r2SCAN + one-dimensional multiphonon theory with HSE06 coupling predicts that interstitial H in HfO2 [Pca21] (net spin 0 μB at charge +1 and 1 μB at charge 0) (remark: one charge is never the lowest (negative U); from an extrapolated curve; other routes probably dominate; near or past the s-wave limit, so it only shows fast capture; such values missed their lab check badly, and real capture can be far faster) has a direct multiphonon capture cross-section at 300 K (electron capture at charge +1) of 9.6e-17 cm².